DFT results

* α-quartz GeO2 in P3121, vacancy of Ge, charge 0: DFT-r2SCAN (remark: such values missed their lab check) defect-induced change in the 2p binding energy of one germanium atom 3.6 Å from the center of the defect (initial-state model, relative to the perfect crystal) 0.17 eV, defect-induced change in the 1s binding energy of one oxygen atom 3.9 Å from the center of the defect (initial-state model, relative to the perfect crystal) -0.10 eV, defect-induced change in the 1s binding energy of one oxygen atom 4.0 Å from the center of the defect (initial-state model, relative to the perfect crystal) 0.01 eV, defect-induced change in the 1s binding energy of one oxygen atom 4.1 Å from the center of the defect (initial-state model, relative to the perfect crystal) -0.01 eV, defect-induced change in the 1s binding energy of one oxygen atom 5.7 Å from the center of the defect (initial-state model, relative to the perfect crystal) -0.19 eV
* unsupported (-101) nanosheet comprising 8 cationic layers of m-ZrO2 (P21/c), 1 O adsorbed as peroxide per 35 Å² cell on each surface: HSE06 on r2SCAN+rVV10 geometries (remark: not checked against measurements; the k-mesh can miss a band edge) electron affinity from the bulk band edge for the surface with the higher vacuum level 3.78 eV, electron affinity χ of the lower-E_vac face, referenced to the bulk conduction band minimum 2.55 eV